{"compound": "Ni diffusion along the Σ5 (210)[001] symmetric tilt grain boundary in fcc Ag", "method": "r²SCAN", "remark": "this method missed its lab check", "substitutional Ni energy relative to the most stable Ni site there [eV]": 0.00, "excess energy of the Ni_Ag–V_Ag defect complex over the most favorable Ni state there [eV]": 0.11}